Computed values

PW6B95-D3(BJ)//ωB97X-D3(BJ) run on reactant complex of the gas-phase ligand exchange Cu(acac)2 + Al(CH3)3 → Cu(acac)(CH3) + Al(acac)(CH3)2, doublet; acac: acetylacetonate (remark: not checked against measurements) finished: enthalpy relative to the separated reactants at 298 K = -92.6 kJ mol⁻¹
r2SCAN-D4//ωB97X-D3(BJ) run on ligand-transfer intermediate in the gas-phase reaction Ti(CH3)Cl3 + Al(C2H5)3 → Ti(C2H5)Cl3 + Al(C2H5)2(CH3), spin singlet, original and newly formed bonds coexisting (remark: not checked against measurements) finished: enthalpy relative to the separated reactants at 298 K = -42.3 kJ mol⁻¹
r2SCAN-D4//ωB97X-D3(BJ) run on product complex of the gas-phase protolysis RuCp2 + PH3 → Ru(PH2)Cp + CpH, spin singlet (remark: not checked against measurements) finished: enthalpy relative to the separated reactants at 298 K = 63.6 kJ mol⁻¹
PW6B95-D3(BJ)//ωB97X-D3(BJ) run on reactant-side complex (gas-phase silylation, YCl3 + Si2Cl6 → Y(SiCl3)Cl2 + SiCl4), spin singlet (remark: not checked against measurements) finished: enthalpy relative to the separated reactants at 298 K = -67.0 kJ mol⁻¹